First-principles data

| Crystal | Space group | Theory | a-axis length [Å] | c lattice constant [Å] | observed |
|---|---|---|---|---|---|
| alpha-magnesium dihydride | P42/mnm | revPBE | 4.561 | 3.034 | a = 4.518, c = 3.021 Å (rutile, powder, synchrotron XRD) |
| C11b moly disilicide | - | vdW-DF-cx | 3.203 | 7.847 | a = 3.19, c = 7.83 Å (C11b) |